Computed values

Task: estimate the DFT (PBEsol) result for BaO₂ (Cmcm).
Answer: largest normal-mode wavenumber at the simulation cell's Brillouin-zone center 892.0 cm^-1

Task: estimate the DFT (LDA) result for CuAgV2O6 (R3).
Answer: largest normal-mode wavenumber at the simulation cell's Brillouin-zone center 750.4 cm^-1 and excess enthalpy over a mechanical mixture of R-3 CuVO₃ and R-3 AgVO₃ 25.30 meV per atom